First-principles data

TlPt2S3 (thallium platinum sulfide) (space group P-3m1, trigonal); r²SCAN+rVV10; formation energy -0.53 eV/atom
MgNiCl4 (magnesium nickel chloride) (space group R-3m, rhombohedral); r²SCAN+U (remark: the magnetic order is undecided); magnetization M 0.33 Bohr magnetons per atom
Cr2F5 (chromium fluoride) (space group C2/c, monoclinic); r2SCAN; crystal density 3.71 g/cm³; cohesive energy Ec 4.55 eV/atom
Li2MnNi4Ga3 intermetallic (space group R-3m, rhombohedral); r2SCAN; magnetization M 0.50 Bohr magnetons per atom
TiWO4 (titanium tungsten oxide) (space group I4_1md, tetragonal), transition: Curie; r²SCAN+U fit to orders, Monte Carlo; Curie temperature from energy mapping 110 K
GdLuGa2Al4 intermetallic (space group P4/mmm, tetragonal); r2SCAN; formation energy -0.45 eV/atom
Na4(O2)3 (space group I-4m2, tetragonal); r2SCAN; formation energy -0.95 eV/atom
Hf5Sn3C (hafnium tin carbide) (space group P6_3/mcm, hexagonal); r2SCAN; V/N 19.4 Å³/atom
MnInI3 (space group P-6c2); r²SCAN+U+rVV10; largest local moment 4.62 Bohr magnetons; Js 0.00 T; ferromagnetic stabilization energy relative to the lowest competing magnetic order -13 meV per magnetic atom
Ag2PbTe2 (space group P-3m1); r²SCAN+rVV10; shear modulus G 12.6 GPa; E 35.1 GPa
Ba2CdH6 (space group P-3m1); an optimally tuned hybrid (PBE-based, with a spin-orbit correction); computed Eg^dir − Eg (optimally tuned hybrid) 0.07 eV
Bi3TeSe2F3 (space group Cm); r²SCAN+rVV10; formation energy -1.30 eV/atom
Ti3BeC (space group Pm-3m); r2SCAN; formation energy -0.41 eV/atom
K2SO4 (space group P6_3mc, hexagonal); r2SCAN; formation energy -2.00 eV/atom; vs experimental value: K2SO4 (II, Pnma): formation enthalpy -342.66 kcal/mol (298 K)
CrNbI6 (space group P-31m); r²SCAN+rVV10; V/N 36.4 Å³/atom
TlAgW2O8 (thallium silver tungsten oxide) (space group P2, monoclinic); HSE06; computed direct band gap 1.88 eV
Li6O(PO4)Cl (space group F-43m, cubic); the RPA on the volume (on PBEsol's orbitals); RPA equilibrium volume 10.67 Å³/atom
Ba(OH)2·H2O (space group Cm); r²SCAN+rVV10; crystal density 3.87 g/cm³; energy relative to the most stable decomposition products 44 meV/atom; cohesive energy Ec 4.13 eV/atom; vs experimental value: Ba(OH)2(H2O) (phase not stated): density 3.743 g/cm³ (298 K)
cubic Na3SbSe4 (space group I-43m, cubic); HSE06; computed energy band gap 2.08 eV
Al3Sn7 intermetallic (space group C2/m, monoclinic); r2SCAN; magnetization M 0.00 Bohr magnetons per atom
Pt2CuZn (space group I4/mmm); r2SCAN; V/N 13.8 Å³/atom
Li2CuHfO4 (lithium copper hafnium oxide) (space group I-4m2, tetragonal); r2SCAN; largest local moment 0.53 Bohr magnetons; Js 0.00 T; ferromagnetic stabilization energy relative to the lowest competing magnetic order -81 meV per magnetic atom
CsTl2F3 (cesium thallium fluoride) (space group I4/mmm, tetragonal); r²SCAN+rVV10; V/N 22.9 Å³/atom
BaNiP2 (barium nickel phosphide) (space group Cmcm, orthorhombic); HSE06; computed energy band gap 1.19 eV